Simulation summary

PBE+U run on TaCoO4 (space group I41md) finished: volume = 11.2 Å³ per atom
LDA run on Ga10Ni2ScY (space group Pmmm) finished: formation energy = -0.53 eV per atom